Relaxed structures from a DFT study of interstitial Pt at the perfect 60° dislocation in Si (Fd-3m)

They can include metastable forms and reference structures, such as a clean host or a free molecule. Learned potentials proposed many of the starting structures, and made any amorphous part.

The defect in the dipole's cell (PtSi576), relaxed in r2SCAN:
577
Lattice="18.2425 -18.9558 -1.0481 21.6862 18.9558 0.6063 0 0 15.3992" pbc="T T T"
Si 23.819 -0.401 -0.195
Si 25.96 0.442 -0.218
Si 17.606 -2.761 -0.06
Si 19.829 -16.2 0.012
Si 22.113 -15.402 0.024
Si 20.041 -6.723 0.049
Si 22.252 -5.925 0.046
Si 15.462 -3.599 0.008
Si 22.098 -3.56 -0.041
Si 24.311 -2.738 -0.028
Si 15.486 -15.432 0.069
Si 15.636 -13.081 0.137
Si 22.275 -13.034 0.072
Si 17.842 -12.251 0.09
Si 24.548 -12.271 0.112
Si 17.886 -9.891 0.107
Si 24.592 -9.876 0.107
Si 20.097 -9.086 0.081
Si 13.494 -6.835 0.145
Si 26.839 -6.648 0.117
Si 15.633 -5.951 0.087
Si 29.093 -3.302 0.098
Si 11.299 -3.181 0.142
Si 13.536 -9.153 0.176
Si 26.848 -9.075 0.165
Si 29.094 -5.758 0.175
Si 11.338 -9.882 0.344
Si 31.544 -2.631 0.349
Si 10.894 -0.933 0.331
Si 32.236 -0.322 0.445
Si 9.128 -6.144 0.483
Si 38.809 -0.424 0.518
Si 34.513 0.399 0.52
Si 6.914 -6.786 0.606
Si 9.145 -3.859 0.588
Si 34.952 2.734 0.732
Si 5.005 -2.748 0.761
Si 30.795 3.841 0.896
Si 33.023 6.768 0.882
Si 5.446 -0.412 0.972
Si 7.718 0.31 1.04
Si 1.158 0.412 0.978
Si 30.809 6.126 1.002
Si 29.048 0.912 1.139
Si 8.405 2.619 1.134
Si 28.597 9.864 1.142
Si 28.64 3.159 1.334
Si 10.843 3.289 1.342
Si 10.842 5.742 1.296
Si 26.439 6.813 1.337
Si 13.091 9.052 1.319
Si 26.399 9.131 1.309
Si 17.674 5.914 1.434
Si 24.295 5.937 1.391
Si 13.096 6.629 1.362
Si 19.886 6.71 1.431
Si 19.837 9.073 1.405
Si 15.345 9.862 1.378
Si 22.048 9.879 1.378
Si 22.1 12.236 1.401
Si 15.395 12.257 1.379
Si 17.67 13.022 1.418
Si 24.308 13.064 1.353
Si 24.477 15.415 1.428
Si 15.618 2.726 1.493
Si 22.306 2.749 1.536
Si 17.825 3.549 1.513
Si 24.457 3.584 1.464
Si 17.845 15.39 1.478
Si 20.133 16.189 1.484
Si 13.971 -0.457 1.673
Si 20.532 -0.412 1.719
Si 27.18 -0.292 1.732
Si 16.107 0.389 1.66
Si 22.71 0.406 1.723
Si 18.761 -15.399 1.948
Si 18.742 -3.569 1.873
Si 25.534 -3.498 1.931
Si 14.366 -2.808 1.928
Si 20.924 -2.761 1.857
Si 16.525 -16.237 1.972
Si 18.929 -13.039 2.003
Si 21.167 -12.239 1.997
Si 21.216 -9.871 2.005
Si 16.791 -9.099 2.037
Si 23.453 -9.081 2.021
Si 16.73 -6.746 2.011
Si 23.412 -6.701 1.982
Si 18.912 -5.929 1.964
Si 25.647 -5.883 2.016
Si 12.358 -3.911 2.048
Si 27.779 -2.608 1.959
Si 14.574 -12.263 2.069
Si 14.608 -9.927 2.096
Si 27.972 -9.921 2.109
Si 30.226 -6.617 2.13
Si 12.432 -6.192 2.123
Si 32.517 -5.876 2.248
Si 10.234 -9.165 2.307
Si 32.639 -3.489 2.293
Si 31.171 0.71 2.267
Si 10.228 -6.865 2.368
Si 34.993 -2.759 2.359
Si 35.509 -0.428 2.442
Si 8.133 -2.953 2.55
Si 37.78 0.382 2.459
Si 5.868 -5.966 2.554
Si 5.949 -3.64 2.653
Si 33.957 3.613 2.673
Si 10.849 -0.901 2.776
Si 31.753 2.935 2.762
Si 34.055 5.943 2.777
Si 2.203 -0.399 2.901
Si 4.489 0.405 2.939
Si 8.573 -0.671 2.96
Si 4.959 2.742 2.996
Si 29.715 6.825 2.977
Si 29.696 9.128 3.038
Si 7.303 3.465 3.06
Si 7.421 5.856 3.093
Si 27.552 6.04 3.243
Si 9.709 6.599 3.196
Si 11.961 9.903 3.218
Si 25.311 9.931 3.228
Si 12.149 2.624 3.322
Si 14.287 5.874 3.306
Si 16.519 6.695 3.346
Si 23.187 6.732 3.312
Si 16.481 9.076 3.314
Si 23.137 9.084 3.294
Si 18.721 9.861 3.329
Si 18.774 12.23 3.342
Si 25.349 12.257 3.263
Si 21.017 13.03 3.336
Si 25.555 2.801 3.405
Si 14.395 3.492 3.383
Si 21.17 3.558 3.441
Si 27.65 3.713 3.371
Si 21.005 5.916 3.361
Si 21.202 15.39 3.396
Si 23.445 16.219 3.376
Si 12.689 0.306 3.503
Si 18.987 2.749 3.457
Si 17.214 -0.424 3.625
Si 19.376 0.402 3.614
Si 23.915 -0.389 3.671
Si 26.083 0.492 3.659
Si 15.48 -3.603 3.849
Si 22.08 -3.557 3.8
Si 17.625 -2.767 3.79
Si 24.287 -2.742 3.812
Si 19.829 -16.196 3.86
Si 15.47 -15.431 3.904
Si 22.11 -15.395 3.871
Si 22.272 -13.03 3.92
Si 17.839 -12.253 3.936
Si 20.094 -9.088 3.928
Si 20.038 -6.723 3.893
Si 15.635 -5.958 3.941
Si 22.248 -5.925 3.889
Si 29.072 -3.308 3.938
Si 11.221 -3.001 3.858
Si 15.63 -13.077 3.974
Si 24.545 -12.268 3.958
Si 17.884 -9.893 3.954
Si 24.588 -9.876 3.955
Si 26.844 -9.077 4.013
Si 13.509 -6.875 4.05
Si 26.829 -6.652 3.963
Si 29.08 -5.761 4.02
Si 13.541 -9.185 4.055
Si 11.335 -9.907 4.199
Si 31.5 -2.631 4.202
Si 32.069 -0.298 4.211
Si 9.137 -6.099 4.321
Si 34.415 0.412 4.331
Si 6.924 -6.76 4.448
Si 9.139 -3.801 4.415
Si 38.823 -0.429 4.366
Si 5.026 -2.749 4.623
Si 34.927 2.737 4.565
Si 33.013 6.741 4.739
Si 1.148 0.418 4.818
Si 30.804 3.78 4.773
Si 5.545 -0.424 4.86
Si 30.8 6.079 4.864
Si 7.887 0.288 4.976
Si 8.437 2.624 4.994
Si 28.6 9.888 4.987
Si 10.847 5.746 5.149
Si 26.427 6.851 5.132
Si 26.396 9.162 5.13
Si 10.858 3.297 5.199
Si 24.291 5.953 5.231
Si 13.098 6.635 5.208
Si 13.087 9.059 5.163
Si 15.341 9.867 5.23
Si 22.05 9.877 5.228
Si 22.103 12.237 5.249
Si 15.384 12.264 5.236
Si 24.313 13.061 5.212
Si 15.61 2.724 5.341
Si 28.723 2.965 5.326
Si 24.435 3.603 5.307
Si 17.672 5.909 5.283
Si 19.885 6.707 5.283
Si 19.837 9.072 5.253
Si 17.664 13.021 5.27
Si 17.846 15.388 5.323
Si 24.486 15.416 5.283
Si 20.13 16.186 5.329
Si 22.293 2.755 5.378
Si 17.824 3.541 5.362
Si 13.841 -0.503 5.496
Si 20.536 -0.413 5.547
Si 16.006 0.376 5.495
Si 22.697 0.41 5.537
Si 18.745 -3.573 5.728
Si 20.922 -2.761 5.708
Si 27.7 -2.629 5.748
Si 27.228 -0.297 5.657
Si 16.516 -16.23 5.813
Si 18.757 -15.403 5.795
Si 21.163 -12.245 5.848
Si 23.395 -6.713 5.829
Si 18.922 -5.931 5.816
Si 12.291 -3.742 5.81
Si 25.479 -3.517 5.765
Si 14.375 -2.812 5.763
Si 18.925 -13.042 5.852
Si 14.594 -12.276 5.925
Si 21.208 -9.877 5.855
Si 16.797 -9.097 5.888
Si 23.445 -9.093 5.871
Si 16.74 -6.743 5.862
Si 12.385 -6.066 5.939
Si 25.625 -5.902 5.862
Si 14.626 -9.951 5.956
Si 27.968 -9.923 5.958
Si 30.214 -6.622 5.973
Si 10.239 -9.148 6.147
Si 32.505 -5.862 6.108
Si 32.641 -3.468 6.142
Si 10.22 -6.845 6.207
Si 34.997 -2.749 6.2
Si 35.486 -0.41 6.25
Si 31.391 0.648 6.236
Si 37.772 0.386 6.285
Si 5.884 -5.96 6.409
Si 8.19 -2.952 6.422
Si 29.104 0.857 6.407
Si 5.988 -3.63 6.515
Si 34.005 3.624 6.54
Si 31.816 2.936 6.638
Si 34.072 5.95 6.632
Si 2.182 -0.395 6.729
Si 4.448 0.416 6.747
Si 4.956 2.747 6.836
Si 29.708 6.845 6.817
Si 8.773 -0.728 6.917
Si 7.302 3.477 6.9
Si 7.417 5.863 6.937
Si 29.701 9.145 6.879
Si 9.707 6.601 7.044
Si 27.578 3.88 7.133
Si 27.506 6.164 7.058
Si 23.142 9.085 7.145
Si 11.959 9.901 7.065
Si 25.328 9.907 7.087
Si 25.366 12.245 7.117
Si 12.152 2.593 7.18
Si 25.54 2.828 7.231
Si 14.391 3.484 7.236
Si 14.282 5.87 7.156
Si 21.012 5.917 7.212
Si 16.516 6.688 7.194
Si 23.197 6.733 7.166
Si 16.48 9.068 7.159
Si 18.719 9.858 7.177
Si 18.775 12.226 7.188
Si 21.016 13.026 7.182
Si 21.203 15.386 7.236
Si 23.436 16.223 7.214
Si 18.991 2.749 7.308
Si 21.175 3.556 7.295
Si 17.213 -0.419 7.442
Si 12.752 0.279 7.425
Si 19.388 0.401 7.447
Si 23.798 -0.4 7.504
Si 25.915 0.492 7.457
Si 17.617 -2.762 7.636
Si 19.827 -16.203 7.71
Si 22.11 -15.409 7.722
Si 20.041 -6.722 7.749
Si 22.25 -5.926 7.746
Si 15.47 -3.599 7.706
Si 22.076 -3.56 7.656
Si 24.278 -2.741 7.675
Si 15.516 -15.407 7.77
Si 15.648 -13.064 7.837
Si 22.266 -13.044 7.771
Si 24.537 -12.288 7.811
Si 17.851 -12.242 7.789
Si 17.89 -9.886 7.807
Si 24.569 -9.901 7.807
Si 20.098 -9.084 7.781
Si 13.496 -6.836 7.845
Si 26.781 -6.71 7.81
Si 15.636 -5.952 7.786
Si 28.65 -3.47 7.753
Si 11.299 -3.181 7.841
Si 13.537 -9.154 7.875
Si 26.818 -9.116 7.865
Si 29.011 -5.844 7.858
Si 11.338 -9.885 8.044
Si 10.894 -0.933 8.03
Si 9.128 -6.144 8.182
Si 31.868 -2.515 8.165
Si 38.814 -0.423 8.213
Si 32.362 -0.221 8.167
Si 34.601 0.467 8.227
Si 6.914 -6.786 8.305
Si 9.145 -3.859 8.288
Si 34.991 2.783 8.437
Si 4.999 -2.747 8.457
Si 30.79 3.835 8.598
Si 33.022 6.765 8.581
Si 5.442 -0.412 8.669
Si 7.715 0.31 8.738
Si 1.16 0.411 8.674
Si 30.808 6.121 8.702
Si 29.048 0.877 8.847
Si 8.403 2.619 8.833
Si 28.597 9.864 8.841
Si 28.64 3.132 9.034
Si 10.843 3.29 9.04
Si 10.842 5.744 8.994
Si 26.439 6.813 9.034
Si 13.087 9.062 9.011
Si 26.399 9.131 9.008
Si 24.307 13.066 9.05
Si 17.675 5.913 9.131
Si 24.292 5.942 9.093
Si 13.094 6.636 9.057
Si 19.887 6.71 9.129
Si 19.837 9.073 9.101
Si 15.345 9.862 9.073
Si 22.048 9.878 9.076
Si 22.1 12.237 9.096
Si 15.399 12.256 9.073
Si 17.675 13.023 9.114
Si 24.468 15.417 9.119
Si 15.62 2.726 9.192
Si 22.301 2.752 9.237
Si 17.827 3.548 9.212
Si 24.449 3.592 9.167
Si 17.87 15.39 9.161
Si 20.148 16.189 9.172
Si 13.972 -0.458 9.373
Si 20.525 -0.412 9.421
Si 27.097 -0.228 9.395
Si 16.11 0.389 9.36
Si 22.7 0.409 9.426
Si 18.741 -3.569 9.578
Si 14.371 -2.808 9.625
Si 20.921 -2.76 9.566
Pt 29.945 -2.715 9.556
Si 27.522 -2.543 9.585
Si 16.539 -16.229 9.675
Si 18.771 -15.398 9.65
Si 18.931 -13.038 9.705
Si 21.167 -12.242 9.698
Si 21.21 -9.876 9.708
Si 16.792 -9.098 9.738
Si 23.444 -9.092 9.724
Si 16.731 -6.745 9.712
Si 23.399 -6.714 9.689
Si 18.914 -5.929 9.666
Si 25.633 -5.914 9.728
Si 12.362 -3.91 9.746
Si 25.407 -3.54 9.677
Si 14.577 -12.261 9.771
Si 14.609 -9.925 9.797
Si 27.973 -9.923 9.809
Si 30.225 -6.603 9.822
Si 12.433 -6.192 9.823
Si 32.539 -5.874 9.944
Si 10.235 -9.166 10.007
Si 32.85 -3.501 10.044
Si 31.183 0.705 9.971
Si 10.228 -6.866 10.068
Si 35.135 -2.754 10.093
Si 8.128 -2.952 10.248
Si 35.554 -0.409 10.151
Si 37.811 0.389 10.166
Si 5.867 -5.965 10.253
Si 5.943 -3.639 10.35
Si 33.958 3.619 10.378
Si 10.848 -0.9 10.475
Si 31.751 2.936 10.467
Si 34.055 5.947 10.479
Si 2.202 -0.399 10.601
Si 4.488 0.404 10.639
Si 8.571 -0.67 10.659
Si 4.958 2.741 10.696
Si 29.715 6.825 10.676
Si 29.696 9.128 10.737
Si 7.303 3.463 10.761
Si 7.42 5.854 10.793
Si 27.551 6.04 10.939
Si 9.709 6.598 10.897
Si 11.964 9.912 10.914
Si 25.31 9.933 10.926
Si 12.149 2.625 11.021
Si 14.286 5.877 11.003
Si 16.52 6.693 11.043
Si 23.188 6.731 11.017
Si 16.483 9.072 11.009
Si 23.136 9.084 10.995
Si 18.723 9.86 11.027
Si 18.781 12.228 11.038
Si 25.347 12.259 10.961
Si 21.022 13.029 11.033
Si 25.546 2.811 11.113
Si 14.395 3.495 11.081
Si 21.17 3.56 11.144
Si 27.645 3.713 11.062
Si 21.004 5.918 11.061
Si 21.209 15.389 11.093
Si 23.449 16.219 11.074
Si 12.688 0.306 11.201
Si 18.987 2.75 11.159
Si 17.214 -0.423 11.328
Si 19.376 0.403 11.319
Si 23.902 -0.388 11.376
Si 26.062 0.506 11.366
Si 22.055 -3.558 11.529
Si 17.625 -2.766 11.494
Si 19.834 -16.195 11.565
Si 15.477 -15.426 11.605
Si 22.113 -15.395 11.574
Si 22.273 -13.03 11.622
Si 17.841 -12.251 11.638
Si 20.094 -9.088 11.631
Si 20.037 -6.724 11.598
Si 15.635 -5.957 11.642
Si 22.246 -5.925 11.599
Si 15.48 -3.602 11.551
Si 11.22 -3.001 11.555
Si 24.251 -2.742 11.564
Si 15.633 -13.074 11.676
Si 24.545 -12.27 11.659
Si 17.884 -9.892 11.656
Si 24.588 -9.879 11.656
Si 26.844 -9.086 11.716
Si 13.509 -6.874 11.75
Si 26.833 -6.666 11.675
Si 29.097 -5.811 11.748
Si 29.128 -3.391 11.694
Si 13.542 -9.183 11.755
Si 11.336 -9.904 11.9
Si 31.601 -2.624 11.876
Si 32.105 -0.286 11.908
Si 9.136 -6.099 12.02
Si 34.439 0.424 12.032
Si 6.923 -6.759 12.146
Si 9.137 -3.8 12.112
Si 38.836 -0.426 12.079
Si 5.024 -2.749 12.324
Si 34.936 2.746 12.267
Si 33.015 6.745 12.44
Si 1.156 0.42 12.525
Si 30.804 3.789 12.472
Si 5.544 -0.424 12.561
Si 30.801 6.086 12.565
Si 7.886 0.288 12.676
Si 8.437 2.625 12.694
Si 28.6 9.888 12.685
Si 10.848 5.747 12.849
Si 26.425 6.853 12.829
Si 26.395 9.164 12.828
Si 10.858 3.298 12.899
Si 24.292 5.948 12.938
Si 13.098 6.637 12.907
Si 13.089 9.062 12.861
Si 15.348 9.857 12.928
Si 22.049 9.878 12.929
Si 15.401 12.248 12.926
Si 24.313 13.062 12.913
Si 15.608 2.726 13.04
Si 28.719 2.985 13.019
Si 24.44 3.596 13.025
Si 17.672 5.91 12.983
Si 19.885 6.708 12.983
Si 19.837 9.072 12.954
Si 22.103 12.238 12.951
Si 17.68 13.015 12.969
Si 24.484 15.416 12.986
Si 20.177 16.185 13.049
Si 22.294 2.757 13.082
Si 17.823 3.543 13.063
Si 17.918 15.377 13.057
Si 13.839 -0.502 13.196
Si 16.004 0.378 13.195
Si 22.7 0.413 13.245
Si 20.537 -0.411 13.255
Si 27.248 -0.305 13.343
Si 18.735 -3.573 13.439
Si 20.909 -2.76 13.429
Si 16.514 -16.231 13.516
Si 18.756 -15.402 13.498
Si 21.166 -12.241 13.549
Si 23.408 -6.705 13.534
Si 18.919 -5.931 13.519
Si 12.288 -3.741 13.508
Si 25.535 -3.507 13.478
Si 14.372 -2.811 13.462
Si 27.79 -2.622 13.503
Si 18.926 -13.041 13.554
Si 14.593 -12.276 13.626
Si 21.213 -9.873 13.557
Si 16.796 -9.097 13.589
Si 23.452 -9.086 13.572
Si 16.738 -6.743 13.563
Si 12.384 -6.065 13.638
Si 25.644 -5.891 13.571
Si 14.625 -9.951 13.657
Si 27.975 -9.922 13.661
Si 30.239 -6.64 13.694
Si 10.238 -9.146 13.847
Si 32.525 -5.878 13.792
Si 32.668 -3.488 13.839
Si 10.219 -6.844 13.907
Si 35.014 -2.755 13.9
Si 31.382 0.657 13.92
Si 35.481 -0.415 13.956
Si 37.768 0.387 13.993
Si 5.884 -5.961 14.109
Si 8.19 -2.952 14.121
Si 29.099 0.882 14.09
Si 5.988 -3.631 14.215
Si 34.003 3.625 14.238
Si 31.816 2.939 14.335
Si 34.073 5.95 14.333
Si 2.187 -0.394 14.436
Si 4.452 0.417 14.451
Si 4.959 2.748 14.539
Si 29.707 6.848 14.517
Si 8.773 -0.728 14.616
Si 7.304 3.479 14.602
Si 7.42 5.865 14.639
Si 29.699 9.148 14.578
Si 9.709 6.602 14.746
Si 27.574 3.889 14.83
Si 27.502 6.172 14.757
Si 23.142 9.086 14.847
Si 11.969 9.89 14.776
Si 25.328 9.907 14.787
Si 25.365 12.244 14.818
Si 12.151 2.593 14.88
Si 25.559 2.795 14.943
Si 14.39 3.485 14.935
Si 14.281 5.87 14.856
Si 21.012 5.917 14.913
Si 16.516 6.687 14.896
Si 23.196 6.734 14.868
Si 16.482 9.066 14.862
Si 18.72 9.855 14.88
Si 18.777 12.222 14.893
Si 21.017 13.025 14.886
Si 23.447 16.223 14.927
Si 18.99 2.751 15.009
Si 21.174 3.557 14.997
Si 21.219 15.383 14.96
Si 17.212 -0.418 15.143
Si 12.75 0.279 15.124
Si 19.387 0.403 15.15
